Simulation summary

H interstitial in amorphous In-Zn-O (In:Zn = 1:1), 4-site average, 2 In around the site; HSE06 (remark: a learned potential made the glass; probably too shallow; leaves out levels buried in the valence band; some of its traps are shallow in r2SCAN, and may ionise in a larger cell); filled Kohn-Sham level of H relative to the conduction band minimum (charge -1): -1.53 eV
interstitial H in amorphous In-Ga oxide (In:Ga = 2:1), mean over sites; DD-PBE0 (remark: a learned potential made the glass; leaves out levels buried in the valence band, so may be too shallow); filled Kohn-Sham level of H relative to the conduction band minimum (charge -1): -2.68 eV
a-In-Ga-Zn-O (In:Ga:Zn = 1:2:1) containing an H_i defect, mean over 10 sites with 1×Ga + 1×Zn around each; HSE06 (remark: a learned potential made the glass; probably too shallow; leaves out levels buried in the valence band); filled Kohn-Sham level of H relative to the conduction band minimum (charge -1): -2.35 eV
interstitial H in amorphous In-Ga oxide (In:Ga = 1:5), mean over sites; DD-PBE0 (remark: a learned potential made the glass; leaves out levels buried in the valence band, so may be too shallow); filled Kohn-Sham level of H relative to the conduction band minimum (charge -1): -3.82 eV
H interstitial in amorphous In-Zn-O (In:Zn = 5:1), 12-site average, 2 In around the site; HSE06 (remark: a learned potential made the glass; probably too shallow; leaves out levels buried in the valence band); filled Kohn-Sham level of H relative to the conduction band minimum (charge -1): -1.53 eV
interstitial H in amorphous In-Zn oxide (In:Zn = 1:3), mean over sites; HSE06 (relaxed in HSE06) (remark: a learned potential made the glass; probably too shallow; leaves out levels buried in the valence band, so may be too shallow; some of its traps are shallow in r2SCAN, and may ionise in a larger cell); filled Kohn-Sham level of H relative to the conduction band minimum (charge -1): -1.62 eV
interstitial H in amorphous Ga-Zn oxide (Ga:Zn = 1:1), mean over 16 sites with 2 Zn around the site; HSE06 (remark: a learned potential made the glass; probably too shallow; leaves out levels buried in the valence band); filled Kohn-Sham level of H relative to the conduction band minimum (charge -1): -2.38 eV
H_i in a-InGaZnO4, mean value over the sites; HISS (remark: a learned potential made the glass; leaves out levels buried in the valence band, so may be too shallow); filled Kohn-Sham level of H relative to the conduction band minimum (charge -1): -2.86 eV
interstitial H in amorphous In-Ga oxide (In:Ga = 1:1), mean over sites; HSE06 (relaxed in HSE06) (remark: a learned potential made the glass; probably too shallow; leaves out levels buried in the valence band, so may be too shallow); filled Kohn-Sham level of H relative to the conduction band minimum (charge -1): -2.21 eV
H interstitial in amorphous In-Ga-O (In:Ga = 1:2), 6-site average, 2 In around the site; HSE06 (remark: a learned potential made the glass; probably too shallow; leaves out levels buried in the valence band); filled Kohn-Sham level of H relative to the conduction band minimum (charge -1): -2.48 eV
H interstitial in amorphous In-Ga-O (In:Ga = 3:1), mean value over the sites; HSE06 (relaxed in HSE06) (remark: a learned potential made the glass; probably too shallow; leaves out levels buried in the valence band, so may be too shallow; some of its traps are shallow in r2SCAN, and may ionise in a larger cell); filled Kohn-Sham level of H relative to the conduction band minimum (charge -1): -1.76 eV
a-In-Ga-Zn-O (In:Ga:Zn = 2:2:1) containing an H_i defect, mean over 5 sites with 1×In + 1×Zn around each; HSE06 (remark: a learned potential made the glass; probably too shallow; leaves out levels buried in the valence band); filled Kohn-Sham level of H relative to the conduction band minimum (charge -1): -2.04 eV